DFT results

formula, symmetry, case, functional, result
tetragonal Ti5SiSb2, "I4/mcm, #140", (001) surface plane, DFT (r2SCAN), surface energy 1.60 J/m²
hexagonal Ir3Zr7, "P63mc, #186", -, DFT (r2SCAN), net moment 0.00 μB per atom
orthorhombic Ba4CaCu2O9C, "Pmm2, #25", -, r2SCAN+U+rVV10, net moment 0.00 μB per atom
rock-salt SrPo, -, "temperature: 300, mass of: Po, mass: 127.6", "Boltzmann equation in r2SCAN, with Po's mass set to 127.6", "mean lattice thermal conductivity at 300 K by the Boltzmann equation in r2SCAN, with one element's mass changed 8.26 W/(m K); lattice thermal conductivity in its best direction at 300 K by the Boltzmann equation in r2SCAN, with one element's mass changed 8.26 W/(m K); lattice thermal conductivity in its worst direction at 300 K by the Boltzmann equation in r2SCAN, with one element's mass changed 8.26 W/(m K); ratio of the best direction's lattice thermal conductivity to the worst's at 300 K by the Boltzmann equation in r2SCAN, with one element's mass changed 1.00; mean lattice thermal conductivity with one isotope of each element at 300 K by the Boltzmann equation in r2SCAN, with one element's mass changed 8.28 W/(m K); mean width of the phonons, as a share of their frequency, at 300 K by the Boltzmann equation in r2SCAN, with one element's mass changed 1.10 %"
cubic InCuPdHf, "F-43m, #216", -, "r2SCAN+rVV10, from the optical spectrum", plasma energy of the free electrons 4.28 eV
rhombohedral TiNa2TeO6, "R3, #146", -, hybrid DFT (HSE06), theoretical least direct gap 4.58 eV; density 4.24 g/cm³; energy above competing phases -35 meV/atom
monoclinic Ag2TeS3, "Cc, #9", -, r2SCAN+rVV10, shear modulus 12 GPa; Young's modulus 32 GPa
rhombohedral LiSbO3, "R-3, #148", -, optB86b-vdW, density 5.12 g/cm³; energy above competing phases 23 meV/atom